Task: estimate the r2SCAN+SOC result for TlAuI6 [C2/m].
Answer: CBM effective mass 0.31 mₑ